harmonic transition-state theory on rev-vdW-DF2 run on dissociation of adsorbed HCOOH into adsorbed HCO and adsorbed OH on Ru(0001) bearing 1.3 1,3-cyclohexadiene molecules per nm², 1.59 nm² cell, chd: 1,3-cyclohexadiene (remark: this method missed its lab check on clean surfaces' barriers; the search may have missed a lower arrangement of the layer; any barrier to entering the layer is left out) finished: log10(sr) at 300 °C, with sr the reactive sticking coefficient without blocking by the layer = -0.1
HSE06 on r2SCAN geometries run on amorphous mixed oxide of indium, gallium and zinc in the atomic proportions 2:3:1, Ga atom (bonded to 4 O; 3.75 Å from the defect) at an O vacancy (charge +2; the missing O was bonded to 2 Ga and 1 Zn; nearest metals Ga at 1.7 Å, Ga at 2.3 Å, Zn at 2.5 Å, Ga at 3.4 Å and Zn at 3.7 Å) (remark: such values missed their lab check; a learned potential made the glass; includes a lasting rearrangement of the glass) finished: ⁷¹Ga QCC (C_Q) = 10.9 MHz
LDA run on Mn substituting for Al at the Σ5 (310)[001] symmetric tilt grain boundary in θ-CuAl2, segregant areal density 2.2 nm^-2 (remark: may include another fault beside the boundary) finished: local magnetic moment on the Mn solute = 3.17 μ_B
rev-vdW-DF2//r2SCAN+rVV10 run on β-Si3N4(0001) terminated with 6.0 NH2 and 6.0 NH per nm², at an adsorbed HF coverage of 1.3 per nm², 1.50 nm² surface cell finished: vacuum potential energy step change from the unmodified surface, relative to the deep-slab potential = 0.07 eV
r2SCAN run on amorphous mixed oxide of indium, gallium and zinc in the atomic proportions 1:4:1, O atom (bonded to 2 Ga and 1 Zn; 2.90 Å from the defect) at an O vacancy holding two H (charge 0; as two H on metals; the missing O was bonded to 1 In, 1 Ga and 1 Zn; nearest metals Ga at 1.7 Å, Zn at 2.1 Å, In at 2.3 Å, Ga at 3.3 Å and Ga at 3.7 Å) (remark: not checked against measurements; a learned potential made the glass; with the core hole its sign may differ) finished: O 1s binding energy shift without final-state effects, relative to the O average in the defect-free film = -0.17 eV, initial-state O 1s core-level binding energy shift relative to the same atom in the defect-free structure = 0.13 eV
r2SCAN run on A-lanthanum oxide, Ge–Zr complex (Ge_La–Zr_La), defect charge of +2 (remark: such values missed their lab check) finished: O 1s XPS binding energy shift from the pristine host (initial-state approximation, one atom 0.9 Å away from the defect center) = 1.11 eV, O 1s XPS binding energy shift from the pristine host (initial-state approximation, one atom 2.2 Å away from the defect center) = 0.96 eV, initial-state O 1s core-level binding-energy shift relative to the perfect crystal, averaged over 2 atoms 2.6 Å from the defect center = 0.43 eV, mean O 1s BE shift vs. defect-free bulk in the initial-state approximation (2 atoms 3.0 Å from the defect centre, lower-valued of 2 groups at this distance) = 0.49 eV, oxygen 1s initial-state chemical shift in binding energy, referenced to the perfect lattice and averaged over the 2 atoms in the higher-valued of 2 distinct sets lying 3.0 Å from the centre of the defect = 1.14 eV, O 1s XPS binding energy shift from the pristine host (initial-state approximation, one atom 3.8 Å away from the defect center) = 0.74 eV
DD-PBE0 on HSE06 geometries run on β-Ga2O3 (C2/m), Ca on Ga's site next to Ge on Ga's site, charge +1, spin 1/2, on the Ga site with 4 O at a mean 1.84 Å and the Ga site with 6 O at a mean 2.00 Å, about C1 symmetry, nucleus: O with 2 Ga at 1.91 to 2.07 Å and 1 Ca at 2.31 Å, with the most spin finished: ¹⁷O hyperfine coupling (Axx + Ayy + Azz)/3 = -55.2 MHz, anisotropic part b of the ¹⁷O hyperfine interaction (A∥ = a_iso + 2b) = -128 MHz, ¹⁷O NQCC = -14.5 MHz, net spin within the atom's Voronoi cell = 0.868 electrons
ωB97M-V/C-PCM//B3LYP-D4 run on Si-Br bond cleavage in Si(SiH3)3-Br (cluster model of halogen-etched Si) by aqueous OH⁻, direct mechanism with no adduct intermediate, 2 additional explicit waters, etchant concentration 1 mol/L (remark: this method missed its lab check; no saddle was found, so a constrained structure stands in for it) finished: Gibbs energy of activation Δ‡G at 25 °C referenced to the separated reactants (Si–O bond making, Si–Br bond breaking) = 32.1 kJ mol⁻¹